## Sn in Al38Ga8In2N48 at +2% strain
HSE (32% exact exchange) results
energy above the composition-weighted average of the unstrained binaries: 37 meV per cation

## rhombohedral KAgPtCl₆ (space group R3, no. 146)
r2SCAN+rVV10 results
theoretical direct band gap: 1.47 eV

## orthorhombic ThCoSn (space group Pnma, no. 62)
DFT-PBEsol results
heat of formation: -0.5 eV atom⁻¹

## tetragonal CuGeP₂ (space group I4̄2d, no. 122)
DFT-r2SCAN results
heat of formation: -0.1 eV atom⁻¹

## orthorhombic Cd₂GeO₄ (space group Pna2₁, no. 33), (010) surface
HSE06, with the vacuum from r2SCAN results
ionisation potential at the HSE06 level: 8.63 eV
E_vac − EC (HSE06): 6.11 eV

## trigonal Pt₂Ag₄Au₃ (space group P3̄m1, no. 164)
r2SCAN+rVV10 results
heat of formation: 0.0 eV atom⁻¹

## 2H-CdI₂
rev-vdW-DF2 results
heat of formation: -0.6 eV atom⁻¹
measured: formation enthalpy -204 kJ/mol (CdI2 type)

## orthorhombic LiCl·H₂O (space group Cmcm, no. 63)
DFT-r2SCAN results
total magnetic moment per atom: 0.0 μ_B/atom

## orthorhombic ZrTiPd₂ (space group Pmmn, no. 59)
DFT-r2SCAN results
heat of formation: -0.6 eV atom⁻¹

## rhombohedral Sn₃Te₄ (space group R3̄m, no. 166)
r2SCAN+rVV10 results
total magnetic moment per atom: 0.0 μ_B/atom

## monoclinic RhIr₂Te₅Se (space group Cm, no. 8), (201̄) surface
RPBE results
oxygen adsorption energy calculated with the RPBE functional: 1.79 eV
energy of adsorption of OH (GGA-RPBE): 0.74 eV
RPBE adsorption energy difference ΔE_O − ΔE_OH: 1.05 eV

## 60 nm P-doped Ge (2×10¹⁹ cm⁻³) on Ga-doped Ge (1×10¹⁶ cm⁻³) after annealing at 633 °C for 30 s
r2SCAN solubilities by mass action, with pair-diffusion equations results
surface concentration of electrically active dopant: 1.93 10¹⁹ cm⁻³

## tetragonal Zr₅Te₄ (space group I4/m, no. 87), (110) surface
r2SCAN+rVV10 results
work function Φ: 3.6 eV

## trigonal LiGa₂Te₄ (space group P3̄m1, no. 164), (0001) surface
DFT-r2SCAN results
work function Φ: 4.8 eV

## hexagonal Zr₃Nb₂Al₃ (space group P6₃/mcm, no. 193)
DFT-r2SCAN results
heat of formation: -0.4 eV atom⁻¹

## NC–Si–NH–Si–F dimers at +1.5% strain
DFT-PBE results
strain and crowding energy E_strain+crowding: 0.22 eV per dimer